Simulation summary

Task: estimate the r²SCAN result for Te substituting for Cu at the Σ5 (310)[001] symmetric tilt grain boundary in fcc Cu (one Te atom per 0.20 nm² of boundary, pulled along its normal at 0 K with the lateral lattice held, 40-site bicrystal 3.6 Å across at its narrowest with boundaries 12 Å apart, strain counted from the clean bicrystal's length).
Answer: distance between the Cu-Cu neighbours that the load stretches most (at 0% strain) 2.57 Å and radius of the largest void, to the nearest nucleus (at 0% strain) 2.0 Å